DFT results

Formula	Space group	Case	Theory	Remark	Average electron effective mass [m0]
AsS3F	Pc	on the lattice of PS3F	r2SCAN+D3(BJ)	-	0.82
SrPdP6	C2/m	-	WC	doubtful: the gap is so narrow that the bands may be inverted	0.18